Calculated properties

Task: estimate the r²SCAN result for Pd$_8$ZnSe$_2$ (space group Cm, no. 8).
Answer: mean atoms-in-molecules (AIM) charge on Pd -0.05 e, mean atoms-in-molecules (AIM) charge on Zn 0.54 e and mean atoms-in-molecules (AIM) charge on Se -0.08 e

Q: What does r²SCAN give for RaSrAm$_2$O$_6$ (space group P2$_1$/m, no. 11)?
A: The magnitude of the Am spin magnetic moment with spin-orbit coupling is 4.40 μ_B.